DFT results

Q: What does LAK on r2SCAN geometries give for an O atom (bonded to 3 In and 1 Zn; 3.97 Å from the defect) at interstitial H (charge -1; as H on metal; nearest metals Zn at 1.6 Å, In at 2.3 Å, In at 2.5 Å, Zn at 2.8 Å and In at 3.1 Å) in amorphous In-Zn oxide (In:Zn = 1:2) (remark: such values missed their lab check; a learned potential made the glass; the structure isn't a minimum in HSE06; usually not the lowest form at this charge; includes a lasting rearrangement of the glass; the sign means little, as η is near 1)?
A: The ¹⁷O QCC (C_Q) is 1.69 MHz.

Q: What does r2SCAN+rVV10 give for an unsupported 3-cation-layer (001) slab cleaved from ferroelectric o-Hf₀.₅Zr₀.₅O₂ (Pca21) (polarization along the c axis, alternating Hf/Zr layers, per 26 Å² surface cell: 2 adsorbed H₂O per side, 1 H⁺ moved from the positive to the negative side) (remark: not checked against measurements)?
A: The surface energy γ (mean of both faces, relative to the crystal and free H2O at 0 K) is -0.2 J/m^2, the energy with respect to the bulk monoclinic (P21/c) phase and isolated H₂O at 0 K is -63.6 meV per cation, the relative energy of the parent bulk polymorph, referenced to bulk monoclinic P21/c is 39.3 meV per cation and the E_ads(H₂O) per cell vs. the bare slab (negative = favourable) is -9.019 eV.